DFT results

Crystal; Space group; Case; Theory; Computed bandgap energy [eV]
WS1.273Te0.727; R3m; substitutionally disordered alloy; DFT-HSE06; 1.59